Calculated properties

Formula & System & Theory & Remark & EB(Zn 2p) − ⟨EB(Zn 2p, defect-free film)⟩ [eV] \\
\hline
amorphous ternary oxide containing indium and zinc in a mole ratio of 1 to 3 & Zn atom (neighbours O at 1.95, 2.02 and 2.15 Å; H at 1.63 Å; nearest metal Zn at 3.09 Å; 1.63 Å from the defect) at two interstitial H from a split H2 (charge 0; as one H on metal and a hydroxyl; the metals nearest to either H are Zn at 1.6 Å, Zn at 1.7 Å, Zn at 2.5 Å, Zn at 2.5 Å and In at 2.7 Å) & LAK ΔSCF on r²SCAN geometries & not checked against measurements; a learned potential made the glass; includes a lasting rearrangement of the glass & 0.23 \\